{"formula": "Zr3NiLiCuAl3", "sg": "P-62c", "case": "pressure: 12 GPa", "xc": "HSE06", "density of electronic states g(E) within roughly 0.4 eV on either side of the Fermi level [states/eV per atom]": 0.385}
{"formula": "Al5InNP3As2", "sg": "Pm", "xc": "SCAN0", "calculated direct gap E_g,dir [eV]": 1.504}
{"formula": "Ga3Al3Sb2PAs3", "sg": "Cm", "case": "+1.5% uniaxial strain along [100]", "xc": "PBEsol", "average electron effective mass [m_0]": 0.22}
{"formula": "Ba3Zn6Al3SiGe2", "sg": "C2", "xc": "PBEsol", "density [g/cm^3]": 5.599, "average nearest-neighbor distance [Å]": 2.735, "a-axis length [Å]": 6.152, "b [Å]": 11.04, "c-axis lattice parameter [Å]": 9.686, "β angle of the conventional unit cell [degrees]": 107.5}
{"formula": "MnFe3S4", "sg": "P-42m", "xc": "HSE06", "net magnetization [μ_B/atom]": 0.12}
{"formula": "Hf2O3", "sg": "C2/m", "case": "uniaxially strained by -1.5% along [010]", "xc": "r²SCAN", "volume [Å^3/atom]": 12.8}
{"formula": "Y2Nb3FeGe4", "sg": "C222", "xc": "r²SCAN", "density [g/cm^3]": 7.004, "average nearest-neighbor distance [Å]": 2.665, "a-axis length [Å]": 5.688, "b [Å]": 11.77, "c-axis lattice parameter [Å]": 5.685, "mean distance between the iron site and the 8 closest atoms [Å]": 2.713}
{"formula": "Sr6TaO8", "sg": "Fm-3m", "case": "biaxially strained by -2% in the (001) plane", "xc": "SevenNet-l3i5 (machine-learned potential)", "strain energy per atom [meV/atom]": 6.223, "avg. in-plane stress (+ = tension) [GPa]": -2.886}